DFT results

According to r2SCANh, orthorhombic ordered Hg₀.₂₅Zn₀.₂₅Cd₀.₅S (Amm2) (remark: doubtful: it includes the strain energy of another functional's geometry) has a mixing enthalpy with respect to Amm2 HgZn₃S₄ and Amm2 HgCd₃S₄ of 13.88 meV atom⁻¹.